* amorphous SiO<sub>2</sub> with 4.1 OH/nm², reaction O-[C3H9Si]* + SiH2(NEt2)2 → O-SiH2(NEt2)* + [C3H9Si]NEt2 (SiH2(NEt2)2 = bis(diethylamino)silane) at a full inhibitor layer of (dimethylamino)trimethylsilane (bound by SiMe3(NMe2) + H* → SiC3H9* + C2H7N; 2.8 per nm²), less one molecule per cell,, 1.45 nm² periodic slab, gas held at 10 Pa: transition-state theory on optB88-vdW//r2SCAN+rVV10 (remark: not checked against measurements; from a constrained structure, not a true saddle; one patch of a glass that a learned potential made; the slab has a lower form; with estimated vibrations) log10(net TOF / s⁻¹) at 150 °C, without competing reactions -19.5, log10(net TOF / s⁻¹) at 250 °C, without competing reactions -16.5, log10(net TOF / s⁻¹) at 350 °C, without competing reactions -14.4